{"formula": "first transition state in the aqueous cleavage of the Ge-O bond of Ge(OH)3-OSiH3 (a cluster model of SiGe's oxide) by HF2⁻", "case": "1 further explicit water, etchant at 1 mol/L, associative path; at this point: Ge-F forms", "xc": "B3LYP-D4/C-PCM", "interatomic distance r(Ge-O) for the bond to the departing group [Å]": 1.797, "imaginary frequency (absolute value) [cm^-1]": 96, "Ge-F distance (forming bond) [Å]": 2.374, "angle between the incoming and leaving groups at the reaction center [°]": 173}
{"formula": "fourth transition state in the aqueous cleavage of the Ge-O bond of Ge(OH)3-OSiH3 (a cluster model of SiGe's oxide) by acid hydrolysis with H3O⁺", "case": "4 further explicit waters, etchant at 1 mol/L, associative path; at this point: Ge-O breaks", "xc": "B3LYP-D4/C-PCM", "interatomic distance r(Ge-O) for the bond to the departing group [Å]": 2.432, "imaginary frequency (absolute value) [cm^-1]": 64}